At the r2SCAN+D3(BJ)-ATM level, a neutral Sn-on-S antisite defect in rhombohedral CuSn2SeS3 (R-3m) (28-atom host supercell, chemical potentials taken from the elemental phases) shows a formation energy E_f of 1.59 eV.